formula  space group  case  theory  remark  result
α-cristobalite SiO2(101) with 4.9 single silanols per nm²  -  band of the antisymmetric C-H stretch of CH3 bonded to Si (4 modes per cell) at the reacting site after the step O-H* + SiMe3(OEt) → O-SiMe2(OEt)* + CH4, 1.6 nm² cell  PBEsol  such values missed their lab check in r2SCAN+rVV10; the product may have lower forms  ω_harm (intensity-weighted mean) 3043 cm^-1
4H-SiC(0001) with a monolayer of H (one on each outermost Si atom)  -  etch step (*C)Si(OH)3 + H2O(g) → *CH + Si(OH)4(g) (H2O breaking the last Si-C back bond; once the site has reacted with 2 H2O), 0.98 nm² cell  rev-vdW-DF2//r²SCAN+rVV10  not checked against measurements; may include the relief of strain in an etched pit; on the hexagonally stacked one of this polytype's two terraces  E_rxn (non-interacting products minus non-interacting reactants) -2.75 eV; reaction energy from separated reactants to adsorbed products -3.26 eV; desorption energy of the gas-phase product 0.50 eV
zinc-blende GaP  F-43m  Au on Ga's site, in its lowest form at each charge  HSE06  not checked against measurements  (-1/-2) charge transition level above the VBM at -1.5% hydrostatic volume change 1.014 eV; (-1/-2) charge transition level above the VBM at +1.5% hydrostatic volume change 0.995 eV; Ev-referenced -1/-2 charge-state transition energy at -2% biaxial strain in the (001) plane, most favourable orientation 1.015 eV; Ev-referenced -1/-2 charge-state transition energy at +2% biaxial strain in the (001) plane, most favourable orientation 0.991 eV; (-1/-2) charge transition level above the VBM at -1% strain under uniaxial stress along [110], most favorable defect orientation 0.993 eV; (-1/-2) charge transition level above the VBM at +1% strain under uniaxial stress along [110], most favorable defect orientation 1.003 eV
WF6 adsorbed on bare Au(111)  -  coverage 0.86 per nm², intact  r²SCAN+rVV10  the real surface's reconstruction is left out  deformation energy of the surface 0.00 eV; deformation energy of the adsorbate 0.01 eV; E_int between the deformed adsorbate and surface -0.42 eV; E_ads,nl (nonlocal dispersion part of the adsorption energy) -0.29 eV
Rh(cod)Cp adsorbed on Rh(100)  -  cod: 1,5-cyclooctadiene  optB88-vdW//rev-vdW-DF2  the same calculation in rev-vdW-DF2 missed its lab check on binding energies  Gibbs free energy change on adsorption (harmonic) at 200 °C and 10 Pa -0.64 eV; Gibbs free energy change on adsorption (harmonic) at 300 °C and 10 Pa -0.37 eV; Gibbs free energy change on adsorption (harmonic) at 400 °C and 10 Pa -0.10 eV
second transition state in the aqueous cleavage of the Si-O bond of Si(C6H5)(OH)2-OSiH3 (a cluster model of a low-k film or a silane's monolayer) by OH⁻  -  3 further explicit waters, etchant at 1 mol/L, associative path; at this point: Si-O breaks  B3LYP-D4/C-PCM  -  Si–O(leaving group) distance 2.292 Å; magnitude of the imaginary vibrational frequency 176 cm^-1
hydroxylated monoclinic HfO2(-111), with 2.3 terminal OH and 2.3 bridging OH per nm²  -  reaction O-H* + SiBr4 → O-SiBr3* + HBr (first ligand exchange), 1.31 nm² cell  rev-vdW-DF2//r²SCAN+rVV10  r2SCAN+rVV10 missed its lab check on barriers; a higher saddle may lie on the way; a lower path may exist  activation energy from the adsorbed state 1.21 eV; ΔETS (vs. separated reactants) -0.14 eV; reverse barrier height measured from the adsorbed product state 0.57 eV; overall barrier for reaction and desorption, taken as the largest uphill energy difference from any earlier to any later state 1.21 eV
hexagonal TaB2  P6/mmm  vacancy-mediated Ni diffusion, on Ta's site, paired with a vacancy of Ta  RPBE on r²SCAN geometries  not checked against measurements; activation energies built on it missed their lab check  migration barrier within the (001) plane 4.67 eV; upper-bound activation energy for migration in three dimensions 7.34 eV; maximum saddle-point energy of the dopant-moving jumps, with the lowest dopant–vacancy pair as zero 4.67 eV
bare α-Al2O3(0001)  -  ordered monolayer of the carboxylic acid C7H5F9O2 (R-COOH → RCOO* + H*, R = 1H,1H,2H,2H-perfluorohexyl, H* on a surface anion)  r²SCAN+rVV10 on rev-vdW-DF2 geometries  this kind of calculation missed its lab check; at one density or more, includes a rearrangement of the surface; at one density or more, a surface atom has sunk, which raises the work function, and another form may be as low  grafting density σ with minimum energy per molecule (σ = 2.04, 2.56 or 3.41) 2.04 molecules/nm²
interstitial H in amorphous In-Mg oxide (In:Mg = 5:1)  -  145-atom sample no. 2  HSE06 (relaxed in HSE06)  a learned potential made the glass; not checked against measurements; the RPA puts such levels lower in energy  charge transition level ε(+1/-1) below the CBM using the lowest-energy site of each charge state (-1 state restricted to the hydride) -1.21 eV; (+1/-1) charge transition level below the conduction band minimum, between the most stable site of each charge state -0.76 eV
Ge(100)-(2×1) with one OH and one H on each dimer (OH all on the same side of the row) and adsorbed HCOOH  -  coverage 0.78 per nm², intact  rev-vdW-DF2//r²SCAN+rVV10  not checked against measurements  adsorption energy, negative when adsorption is favourable -0.82 eV
V_O in a-Ga-Zn-O (Ga:Zn = 1:5)  -  150-atom sample no. 6  r²SCAN  a learned potential made the glass; not checked against measurements; corrected for the glass's own relaxation  percolation threshold energy for long-range hopping above the most stable site, charge state +2 1.57 eV
HCl/Si(111)-(2×2) (adatoms plus rest atoms) at 7.8 HCl nm⁻², from the clean surface  -  removal of one surface atom as SiCl4(g), 1.53 nm² cell  r²SCAN+rVV10  not checked against measurements; a rebuilt layer, which a real surface needn't reach; an upper bound  energy cost of removal at the easiest site found, with any ligands abstracted from the surface 1.40 eV
initially bare Al(100), after adsorbing 6.3 I per nm²  -  removal of one surface atom as AlI(g), 1.27 nm² cell  r²SCAN+rVV10  not checked against measurements; a rebuilt layer, which a real surface needn't reach; an upper bound  energy cost of removal at the easiest site found, with any ligands abstracted from the surface 2.61 eV
reaction Mo(HN(CH3)2)(N(CH3)2)2(NH2)* → Mo(N(CH3)2)2(NH2)* + HN(CH3)2* on Mo/N-terminated β-Mo2N(001)  -  -  RPBE//rev-vdW-DF2  the program warned about an electronic state; only an estimate, as no saddle converged  Ea from the adsorbed reactant 0.54 eV
NH2- and NH-covered beta-phase Si3N4(0001) (6.0 and 6.0 per nm², respectively)  -  N atom (in BClH3N2; bonded to 2 H and N; donating an H bond to N) of the adsorbed product of the step N-BCl2* + N2H4 → N-BCl(NHNH2)* + HCl (earlier: BCl3 binds at N-H and loses Cl as HCl), coverage 0.67 per nm²  PBEsol ΔSCF on r²SCAN+rVV10 geometries  not checked against measurements; the product may have lower forms  ΔBE(N 1s) vs. N bonded to 2 H and N in N2H4(g) -2.53 eV
otherwise clean AlAs(110) surface  -  reaction Al(CH3)2* → AlCH3* + CH3(g) (desorption of a radical) at a surface As atom, 1.36 nm² cell  RPBE//r²SCAN+rVV10  not checked against measurements  ΔE_des 2.52 eV
AlSb (F-43m) at a substitutional Mg doping level of 5.4×10²⁰ cm⁻³ (Al-site dopant fraction x = 3.12%)  -  periodic array of neutral dopants, at the undoped r2SCAN+rVV10 lattice, no spin-orbit coupling  TASK on r²SCAN geometries  the same calculation in HSE06 missed its lab check  rigid-band optical mass of the undoped host at the same hole density 0.409 m0; bare plasma frequency ωp of the pristine host under rigid-band p-type doping to the same carrier density 1.34 eV
AlN  -  point defect Ru_Al, charge -2, spin 3/2, about C3v symmetry, nucleus: Al with 4 N at 1.88 to 1.89 Å, 5.23 Å from the atom with the most spin  DD-PBE0 on HSE06 geometries  -  ²⁷Al nuclear quadrupole coupling constant (NQCC) -0.28 MHz; atomic spin population (Voronoi partitioning) 0.002 electrons
CH3CH2OH(ads) → CH3CH2O(ads) + H(ads) on Ir(111) with 1.9 nm⁻² of preadsorbed hexafluoroacetylacetonate  -  1.61 nm² cell, hfac: hexafluoroacetylacetonate  r²SCAN+rVV10//rev-vdW-DF2  the same calculation in rev-vdW-DF2 missed its lab check on clean surfaces' barriers  Ea from the adsorbed reactant 1.20 eV; reverse barrier referenced to the products adsorbed separately 0.63 eV
F on N's site with added H near the interface of SiO2 on the polar faces of GaN  -  3.2 Å into the GaN from interface 1, the Ga face, (0001), of GaN against SiO2  HSE06  one site in one model; its depth differs with its charge; this method missed its lab check  isotropic HFCC (69Ga) of the atom with the largest spin population, charge state +2 1648.9 MHz
cubic Sc2O3  Ia-3  Mg on Sc's site next to interstitial H, charge 0, C1 symmetry, atom: the defect's H, with 1 O and 1 Mg as neighbours  r²SCAN  -  valence angle ∠(O–H–Mg) 85 degrees; H···O distance to the nearest acceptor that the O–H bond points toward 1.61 Å; O···O distance to the nearest acceptor that the O–H bond points toward 2.56 Å; O-H···O angle to the nearest acceptor that the O-H bond points toward 156 degrees
hydroxyl-covered β-Ga2O3(010) slab with 5.8 terminal and 5.8 bridging OH per nm² of surface  -  surface Ga atom (bonded to 4 O, and to S of the adsorbate; 1.9 Å below the adsorbate-free surface's top heavy atom) beside the adsorbed product of the step OH* + H2S → SH* + H2O, coverage 0.73 per nm²  HSE06 ΔSCF on r²SCAN+rVV10 geometries  its lab check passed, but had no case like this; its calibration, in a metal, may not carry over; the product may have lower forms  Ga 2p3/2 core-level binding energy (CLBE, from the surface's pre-adsorption vacuum level, aligned to one measured peak) 1122.71 eV
a-InGaO (In:Ga = 2:1)  -  O atom (bonded to 3 In and 1 Ga; 2.30 Å from the defect) at an O vacancy (charge 0; the missing O was bonded to 2 In and 1 Ga; nearest metals In at 1.7 Å, In at 1.9 Å, Ga at 2.0 Å, In at 3.6 Å and In at 3.8 Å)  HSE06 on r²SCAN geometries  such values missed their lab check; a learned potential made the glass  ¹⁷O quadrupolar coupling constant C_Q -2.86 MHz